Simulation summary

1. RbAg₇Al₇MoF₃₂ in P1, No. 1: r2SCAN meta-GGA enthalpy of formation -2.94 eV/atom
2. CdZn₄S₅ in P3m1, No. 156: r2SCAN+rVV10 enthalpy of formation -0.91 eV/atom